Simulation summary

[r2SCAN+rVV10] CoIrSe3 (P2_1/c, no. 14), (102) surface, spin-unpolarized: surface energy = 1.24 J/m2